crystal, space group, system, functional, remark, result
VMg2O4, #227, non-spin-polarized, revPBE, doubtful: it includes the strain energy of another functional's geometry, energy relative to the ferromagnetically initialized configuration 310.3 meV per V atom
ordered Ge0.5Si0.5O2, #65, -1.2% [100] uniaxial strain, GGA-PBE, -, mean atomic volume 8.8 A^3/atom